Computed values

Compound & Space group & System & Functional & Remark & Result \\
\hline
Ar–Hg pair (neutral atoms, isolated) & - & head-on impact, CM-frame energies, lowest electronic state obtained & scalar-relativistic r2SCAN & not checked against measurements & distance of closest approach at 1 eV 2.466 Å; distance of closest approach at 3 eV 2.122 Å; distance of closest approach at 10 eV 1.750 Å; distance of closest approach at 30 eV 1.437 Å; distance of closest approach at 100 eV 1.119 Å; distance of closest approach at 300 eV 0.864 Å \\
CoSi$_{2}$ & Fm$\bar{3}$m & CaF2-type, tensile loading along [111] at a fixed hydrostatic tensile stress of 2 GPa, remaining stresses relaxed, σ and ε referenced to the hydrostatic state & r2SCAN meta-GGA & the structure may change to another form before the highest stress & σ$_{true}$ at 9.4% tensile strain 12.5 GPa; σ$_{true}$ at 10% tensile strain 12.5 GPa; σ$_{true}$ at 12.5% tensile strain 16.7 GPa; σ$_{true}$ at 15% tensile strain 21.1 GPa; σ$_{true}$ at 17.5% tensile strain 25.1 GPa; σ$_{true}$ at 20% tensile strain 28.4 GPa \\
gas-phase reaction AsCl2(NiPr2) → AsCl2 + NiPr2 & - & - & ωB97M(2)//PBE0-D3(BJ) & not checked against measurements & enthalpy of bond dissociation at 298 K 256.4 kJ/mol \\
gaseous IrO2H & - & name: hydridodioxoiridium & binary-encounter-Bethe (BEB) theory on Hartree-Fock orbitals with an ωB97M-V threshold & not checked against measurements; Hartree-Fock's electronic state may differ from DFT's & k$_{ion}$ (Maxwellian electrons, k$_{BT}$ = 2 eV) 6.8e-17 m³/s; k$_{ion}$ (Maxwellian electrons, k$_{BT}$ = 3 eV) 7.4e-16 m³/s; k$_{ion}$ (Maxwellian electrons, k$_{BT}$ = 5 eV) 6.2e-15 m³/s; k$_{ion}$ (Maxwellian electrons, k$_{BT}$ = 10 eV) 4e-14 m³/s \\
H–Hf pair (neutral atoms, isolated) & - & lowest state found, E(AB) − E(A) − E(B) & scalar-relativistic CCSD(T) & not checked against measurements & interaction energy ΔE$_{int}$ at 0.07 Å 7911.8 eV; interaction energy ΔE$_{int}$ at 0.1 Å 4513.0 eV; interaction energy ΔE$_{int}$ at 0.125 Å 3097.7 eV; interaction energy ΔE$_{int}$ at 0.15 Å 2228.4 eV; interaction energy ΔE$_{int}$ at 0.2 Å 1245.7 eV; interaction energy ΔE$_{int}$ at 0.25 Å 752.4 eV \\
amorphous SiOCN network in which 11% of the atoms are hydrogen (simulation cell Si$_{40}$O$_{40}$N$_{18}$C$_{10}$H$_{14}$) & - & one HCl molecule & transition-state theory on rev-vdW-DF2 on r2SCAN+rVV10 geometries & not checked against measurements; the glass is a bond-switching model; for the intact gas, which may also react with the glass; uncertain by an order of magnitude or more; a real film may be far more permeable & log10 P (P in mol m⁻¹ s⁻¹ Pa⁻¹, dilute gas, 200 °C, median of 5 cells) -28.3; log10 P (P in mol m⁻¹ s⁻¹ Pa⁻¹, dilute gas, 400 °C, median of 5 cells) -24.4 \\
reaction Ru(EtCp)(dmpd)* → Ru(CH3C(CH)CHC(CH2)CH3)(EtCp)* + H* on Ru(0001) precovered with 0.6 dmpd per nm² & - & 1.59 nm² cell, dmpd: 2,4-dimethylpentadienyl & rev-vdW-DF2 & this method missed its lab check on clean surfaces' barriers & activation barrier relative to the adsorbed reactant 0.45 eV \\
TiAl & P4/mmm & free-standing 1.02 nm thick (001) film, indices of the four-atom cell, 5 atomic layers, both faces Al-terminated, 300 K, current along [1-10], by projection on atomic spheres & r2SCAN meta-GGA & - & ballistic conductance projected onto layer 1 from the top (Al), normalised to the total 4.7 %; ballistic conductance projected onto layer 2 from the top (Ti), normalised to the total 44.0 %; ballistic conductance projected onto layer 3 from the top (Al), normalised to the total 2.7 % \\
step MoCl$_{4}$* + Si* → MoCl$_{3}$* + SiCl* on the Si-terminated (112) facet of the tetragonal phase of MoSi$_{2}$ & - & - & optB88-vdW//rev-vdW-DF2 & this method puts whole depositions too far uphill; the surface itself rearranges & ΔE$_{r}$ (each adsorbed species calculated separately) -1.38 eV \\
unpassivated MgO(100) surface & - & etch step CF3I(g) → CF3 (on 2 Mg and 1 O) + I (on 2 Mg) (CF3I breaking its C-I bond), 1.41 nm² surface cell & r2SCAN+rVV10 & - & dipole change Δμ per cell along the outward surface normal (adsorbed-product state minus starting surface) -1.14 e Å \\
H-covered Pd(111) at a coverage of 11.4 H atoms/nm², starting from the clean surface & - & reaction H(g) → H(surface), 0.79 nm² surface cell & RPBE//r2SCAN+rVV10 & r2SCAN+rVV10 missed its lab check; r2SCAN+rVV10's magnetism here may be an artefact & average ΔE of reaction over the coverage range from zero to the present coverage -2.61 eV \\
HfBr$_{4}$/(2×1)-O/Mo(110) with half a monolayer of threefold-site O & - & non-dissociative adsorption, θ = 0.89 nm⁻² & r2SCAN+rVV10 & partly dissociated, with a bond stretched by over 18% & d$_{min}$(Br_ads-Mo_surf) 2.73 Å; d$_{min}$(Hf_ads-O_surf) 2.02 Å; largest change in Br–Hf bond distance upon adsorption 0.518 Å \\
AlH(N(CH$_{3}$)$_{2}$)2/Al$_{3}$Sc(111) (Al/Sc-terminated) & - & - & optB88-vdW//rev-vdW-DF2 & the same calculation in rev-vdW-DF2 missed its lab check & surface binding energy of the adsorbate, E$_{b}$ (negative if bound) -2.18 eV; E$_{form}$ using solid Al and CH$_{4}$, NH$_{3}$ and H$_{2}$ gases as references 1.20 eV \\
(2×2) phase of fcc-site O on Ir(111) at 1/4 ML coverage & - & F atom (in C4F5; bonded to C; F-C 1.30 Å) of reacted hexafluorobutadiene (split into F (on Ir) and C4F5 (on Ir and O)), surface concentration Γ = 0.98 nm⁻² & RPBE ΔSCF on r2SCAN+rVV10 geometries & not checked against measurements; other products may be lower & F 1s binding energy shift relative to F bonded to C in gas-phase C$_{4}$F$_{6}$ (1.31 Å from its heavy neighbor), with the adsorbate-free surface's work function added -2.45 eV \\
substitutional N at the O site in amorphous In$_{2}$O$_{3}$ & - & former O site (4 × In, originally 2.17, 2.18, 2.29, 2.37 Å), E$_{F}$ at CB edge, vs. 1/2 N$_{2}$ and 1/2 O$_{2}$ & HISS & a learned potential made the glass; not checked against measurements, and a related check on crystals missed; a single hole may be bound too weakly; one site in one model & E$_{form}$, charge state 0 4.67 eV \\
the gas-phase dissociative ionization e⁻ + MnO(OH) → Mn(OH) + O⁺ + 2 e⁻ & - & - & r2SCAN-D4//ωB97X-D3(BJ) & not checked against measurements & reaction threshold energy from thermochemistry at 0 K 18.14 eV \\